Simulation summary

| compound | case | theory | defect formation energy ΔHD,q (q = +1, EF = EV) [eV] | defect formation energy ΔHD,q (q = -1, EF = EV) [eV] |
|---|---|---|---|---|
| triclinic CaGe2O5 | Sb_{Ge}, 1b site (0, 0, 0.5), under growth conditions most favorable to the defect | r2SCAN with HSE06 band edges | -2.72 | 5.54 |